First-principles data

Sr2HfTiO6 (I4/m) was studied in PBE0 (remark: doubtful: it includes the strain energy of another functional's geometry), where its E_mix (ref. SrTiO3 and SrHfO3, both I4/mcm) equals 7.790 meV atom⁻¹.